threefold-coordinated Si atom with one dangling bond and three Si neighbours, near the interface between HfSiO<sub>4</sub> and Si(001), 0.5 Å into the Si from interface 2, the lower (001) face of Si against HfSiO4, total charge +1, reaction: Si-H + H on an anion → bare Si + H2 by r²SCAN (remark: one path at one site in one model; the H2 is bound to the site; the end is hardly a minimum; the same calculation in HSE06 missed its lab check) -> E<sub>FS</sub> relative to isolated DB⁰ + H<sub>2</sub>(g) + h⁺ at the Si VBM 0.10 eV
Si(001)/Si<sub>4</sub>O<sub>5</sub>N<sub>2</sub> system, Si dangling bond (backed by three Si, a centre of the Pb family) near the interface, 0.9 Å into the Si from interface 1, total charge +1, reaction: among the atoms of Si-H + H in a bond of the channel, a step that breaks Si-H and Si-H and forms Si-Si and H-H by r²SCAN (remark: one path at one site in one model; the end is hardly a minimum; the end differs between HSE06 and r2SCAN; a lower spin state wasn't relaxed; the same calculation in HSE06 missed its lab check) -> E<sub>FS</sub> relative to isolated DB⁰ + H<sub>2</sub>(g) + h⁺ at the Si VBM 0.76 eV
near-interface Si dangling bond (back bonds: 2 Si, 1 O) in HfO<sub>2</sub> on Si(001), 0.4 Å into the Si from interface 1, the upper (001) face of Si against HfO2, total charge +1, reaction: Si-H + H on an anion → bare Si + H2 by r²SCAN (remark: one path at one site in one model; the end was held apart, and is no minimum; the same calculation in HSE06 missed its lab check) -> E<sub>FS</sub> relative to isolated DB⁰ + H<sub>2</sub>(g) + h⁺ at the Si VBM 0.07 eV
N DB with two Si back bonds near the Si<sub>3</sub>N<sub>4</sub>/(001) Si interface, 0.0 Å into the Si from interface 2, total charge +1, reaction: among the atoms of N-H + H in a bond of the channel, a step that breaks Si-H and Si-H and forms Si-Si and N-H by HSE06 (remark: one path at one site in one model; this method missed its lab check) -> E<sub>FS</sub> relative to isolated DB⁰ + H<sub>2</sub>(g) + h⁺ at the Si VBM -3.89 eV
threefold-coordinated Si atom with one dangling bond and three Si neighbours, near the interface between Al<sub>2</sub>O<sub>3</sub> and Si(001), 0.9 Å into the Si from interface 1, the upper (001) face of Si against Al2O3, total charge +1, reaction: Si-H + H in a bond of the channel → bare Si + H2 by r²SCAN (remark: one path at one site in one model; an end point may not be fully relaxed; the path dips below its end; the same calculation in HSE06 missed its lab check) -> E<sub>FS</sub> relative to isolated DB⁰ + H<sub>2</sub>(g) + h⁺ at the Si VBM 0.50 eV